{"formula": "CaB2SiO6", "sg": "R-3", "case": "-1% biaxial strain in the (11-20) plane", "xc": "r2SCAN", "lattice constant c [angstrom]": 15.16, "density [g/cm³]": 3.324, "mean NN distance [angstrom]": 1.510, "minimum distance from Si to its nearest neighbors [angstrom]": 1.771, "distance from silicon to the furthest atom in its first coordination sphere [angstrom]": 1.792, "strain component in the direction normal to (11-20) [%]": 0.522}
{"formula": "ScNi5", "sg": "F-43m", "case": "+1.6% biaxial strain in the (111) plane", "xc": "HISS", "theoretical band gap Eg [eV]": 0.00}
{"formula": "Ca2CoPtN", "sg": "P4/mmm", "xc": "optB88-vdW", "electronic DOS in a window of about ±0.2 eV centered on the Fermi energy [states/eV per atom]": 0.500}
{"formula": "Ru3Al5", "sg": "P-6m2", "xc": "PBEsol", "remark": "doubtful", "electronic DOS in a window of about ±0.2 eV centered on the Fermi energy [states/eV per atom]": 0.500}
{"formula": "Ca6Se5", "sg": "C2/m", "xc": "MACE-MPA-0+D3(BJ) (machine-learned potential)", "polycrystalline shear modulus in the Voigt-Reuss-Hill approximation [GPa]": 29.54, "Young's modulus (Voigt–Reuss–Hill average) [GPa]": 72.98, "maximum zone-centre vibrational frequency of the computational cell [1/cm]": 212.0, "Poisson's ratio (Hill)": 0.235, "longitudinal acoustic velocity (polycrystalline average) [km/s]": 4.905, "polycrystalline transverse sound velocity [km/s]": 2.886}
{"formula": "In3P2As", "sg": "I-4m2", "xc": "r2SCAN", "reciprocal of the direction-averaged inverse hole effective mass [mₑ]": 0.129}
{"formula": "KSrZr2O6", "sg": "P4/mmm", "xc": "SevenNet-0 (machine-learned potential)", "V/N [Å³/atom]": 15.0}
{"formula": "Hf2RhZn", "sg": "Fm-3m", "xc": "HSE06", "electronic DOS in a window of about ±0.2 eV centered on the Fermi energy [states/eV per atom]": 0.695, "average vF [10⁵ m/s]": 4.688, "polycrystalline shear modulus in the Voigt-Reuss-Hill approximation [GPa]": 34.24, "Young's modulus (Voigt–Reuss–Hill average) [GPa]": 95.48, "second-order elastic constant C11 [GPa]": 204.6, "second-order elastic constant C12 [GPa]": 123.7}
{"formula": "Zr3GeO8", "sg": "Pmmm", "xc": "vdW-DF-cx", "theoretical smallest direct gap [eV]": 1.171}
{"formula": "ZrIr2Ni", "sg": "P4/mmm", "xc": "HSE06", "ΔHf [eV atom⁻¹]": -0.70}
{"formula": "InScAl3N5", "sg": "R3m", "case": "+1.2% strain applied along the [0001] axis", "xc": "PBEsol", "wavenumber of the lowest-lying optical phonon at the Brillouin zone centre (negative if imaginary) [1/cm]": 68.71, "average electronic part of the relative permittivity": 5.825, "long-wavelength index of refraction (isotropic average)": 2.413}
{"formula": "Mg2ZnN2", "sg": "C2/m", "xc": "r2SCAN", "ΔHf [eV atom⁻¹]": -0.60}